DFT results

## ZnHg4Se4Te in Imm2, No. 44
SCAN+rVV10 results
calculated energy band gap: 0.00 eV

## Cs2UO4 in I4/mmm, (100) surface, 10.9 Å film
r2SCAN results
ionization potential (IP): 3.46 eV

## Zr2InAl in I-4m2, (100) surface, 6.2 Å film
r2SCAN results
surface energy per unit area: 1.69 J m⁻²

## (010)-oriented Cd3O2S surface in Cc, No. 9, 11.3 Å film
HSEsol results
EA: 5.02 eV

## Co6CaSb4 in P-6m2, No. 187, point defect V_Co⁰ (10-fold site), 33-atom cell, from the pure elements
BLYP results
remark: doubtful: it includes the strain energy of another functional's geometry
energy of formation: -0.52 eV

## FePtPdNi in R3m, (11-20) surface, 4.0 Å film
HSE06 results
WF: 4.48 eV

## Sn2In6AgAu7 in Pmm2, No. 25, point defect V_Au⁰ (site 2 of 5), 32-atom cell, from the pure elements
PET-OMat-S (machine-learned potential) results
energy of formation: 0.78 eV

## (10-10)-oriented ZnCdMgSe3 surface in P6_3mc, No. 186, 10.8 Å film
GAM results
ionization potential (IP): 5.62 eV

## YAgPd6O8 in Pm-3, neutral Pd vacancy, 32-atom cell, from the pure elements
optB88-vdW results
remark: doubtful: it includes the strain energy of another functional's geometry
energy of formation: 1.32 eV

## (010)-oriented Zn2Hg2STe3 surface in Cm, No. 8, 10.8 Å film
HSE06 results
average nearest-neighbor distance: 2.535 Å
film thickness (nucleus to nucleus): 9.508 Å
shortest nearest-neighbor distance: 2.267 Å

## VMoNb2S8 in P-6m2, No. 187, point defect Sb_S (site 1 of 4), 3.12% Sb
r2SCAN+D3(BJ) results
mean density of states in a window of roughly ±0.4 eV centred on E_F: 0.332 states/eV per atom
spin polarization near the Fermi level: -20.85 %
net μ_spin per cell: 7.068 μB
largest on-site spin moment: 1.002 μB

## (001)-oriented NiMoB2 surface in Pnma, No. 62, 8.9 Å film
r2SCAN results
WF: 4.53 eV

## (010)-oriented Ag2Au6Ge surface in Cmmm, No. 65, 7.0 Å film
EV93 results
mean density of states in a window of roughly ±0.2 eV centred on E_F: 0.367 states/eV per atom

## NbZrCo4Ge4 in Cmmm, No. 65
WC results
mean density of states in a window of roughly ±0.4 eV centred on E_F: 0.729 states/eV per atom

## (11-20)-oriented Cd2NaKSb2 surface in P-3m1, No. 164, 7.2 Å film
HSE06 results
EA: 3.59 eV

## RhPt in I41/amd, (110) surface, 9.5 Å film
WC results
mean density of states in a window of roughly ±0.2 eV centred on E_F: 1.747 states/eV per atom

## MnPt7Ge2 in I4/mmm, (100) surface, 3.9 Å film
PBEsol results
remark: doubtful
mean density of states in a window of roughly ±0.2 eV centred on E_F: 0.602 states/eV per atom

## (10-10)-oriented AuYbSb surface in P6_3mc, No. 186, 16.1 Å film
r2SCAN results
remark: 4f levels left out
EA: 4.14 eV

## Zr3TiPt4Pd8 in I4/mmm
PET-OMAD-S (machine-learned potential) results
ΔE_f: -0.89 eV per atom

## Mn2FeCo5Ni12 in Pm
MEAM (force field) results
v_t (polycrystal): 3.101 km/s
Debye temperature from elastic constants: 461.8 K

## (010)-oriented Al2PdPt2Zr3Mg surface in Amm2, No. 38, 18.6 Å film
HSE06 results
calculated energy band gap: 0.00 eV

## Pb3O4 in Pbam, Ni substituting for Pb (site 1 of 2), 1 in 12
LAK results
remark: doubtful: it includes the strain energy of another functional's geometry
substitutional energy: 1.38 eV

## AgMg2Sr, (001) thin film, about 13 Å thick
r2SCAN results
remark: doubtful
mean density of states in a window of roughly ±0.2 eV centred on E_F: 0.527 states/eV per atom

## (10-10)-oriented Cu4Sc3Si2 surface in P-62m, No. 189, 11.0 Å film
PBEsol results
surface energy per unit area: 1.98 J m⁻²

## ordered LaIn0.5Ga0.5 in P4/mmm, No. 123, point defect Cu_Ga, 1 in 8
LDA results
mean density of states in a window of roughly ±0.4 eV centred on E_F: 0.751 states/eV per atom

## Ba3SiO5 in P-43m, No. 215
SevenNet-0+D3(BJ) (machine-learned potential) results
ΔE_f: -2.96 eV per atom

## (110)-oriented CdCu2SiS2Se2 surface in Fmm2, No. 42, 11.1 Å film
r2SCAN+SOC results
remark: doubtful: it includes the strain energy of another functional's geometry
surface energy per unit area: 0.64 J m⁻²

## Pd9ZrCa2 in P4/mmm, No. 123, point defect Zr_Ca⁰, 24-atom cell, from the pure elements
r2SCAN+SOC results
remark: doubtful: it includes the strain energy of another functional's geometry
energy of formation: -1.41 eV

## V3Mo2 in R-3m, (11-20) surface, 4.2 Å film
HSE06 results
calculated energy band gap: 0.00 eV

## ZrSe2 in P63mc, sheet, 3 layers
HSE06+D3 results
energy of cleavage: 0.24 J m⁻²

## SnO in Pca2_1, No. 29, point defect Sb_Sn, 1 in 16
LDA results
calculated largest spacing between adjacent energy levels near the Fermi level: 1.415 eV
calculated ε(lowest unoccupied) − ε(highest occupied): 0.000 eV
lab value: undoped SnO (P4/nmm): band gap 0.7 eV

## Rh5LuLaB4 in Fmm2, No. 42
HISS+SOC results
mean density of states in a window of roughly ±0.4 eV centred on E_F: 0.224 states/eV per atom